- a single Os adatom on bare NiSi(010), in the setting Pnma, whose b is the shortest axis: r2SCAN+rVV10 (remark: the thin slab distorts; the surface is metastable, as it has a lower form) shortest distance to an Si atom at the transition state of the lowest-barrier hop 2.25 Å, adatom height at the transition state of the easiest hop, relative to the clean surface's outermost atom 0.17 Å, Bader charge at the saddle point of the lowest-barrier hop -1.28 e, magnitude of the Hirshfeld atomic spin population N↑ − N↓ of the adatom at the easiest hop's saddle point 0.00 Bohr magnetons